{"formula": "In-Ga-Zn oxide (amorphous, 2:1:3 metal atomic ratio)", "case": "O atom (neighbours In at 2.15 Å (which has 6 O), In at 2.18 Å (6 O), In at 2.22 Å (6 O), In at 2.28 Å (5 O)), undefected host, quenched structure no. 3, broadening width 1 eV, energies corrected to reproduce the experimental peak in ZnO", "xc": "r²SCAN with a full core hole", "remark": "such values missed their lab check; a learned potential made the glass", "photon energy of the 5th of 5 absorption maxima at the oxygen K edge [eV]": 544.4}
{"formula": "amorphous In-Zn mixed oxide with a molar In-to-Zn ratio of 5:1", "case": "O atom (neighbours In at 2.08 Å (which has 6 O), In at 2.22 Å (6 O), Zn at 2.25 Å (5 O), In at 2.27 Å (6 O)), undefected host, quenched structure no. 2, broadening width 1 eV, energies corrected to reproduce the experimental peak in ZnO", "xc": "r²SCAN with a full core hole", "remark": "such values missed their lab check; a learned potential made the glass", "photon energy of the 5th of 5 absorption maxima at the oxygen K edge [eV]": 543.7}
{"formula": "amorphous Ga-Zn mixed oxide with a molar Ga-to-Zn ratio of 5:1", "case": "O atom (neighbours Ga at 1.87 Å (which has 5 O), Ga at 1.93 Å (5 O), Ga at 1.95 Å (5 O)), undefected host, quenched structure no. 3, broadening width 1 eV, energies corrected to reproduce the experimental peak in ZnO", "xc": "r²SCAN with half a core hole", "remark": "such values missed their lab check; a learned potential made the glass", "photon energy of the 5th of 5 absorption maxima at the oxygen K edge [eV]": 545.3}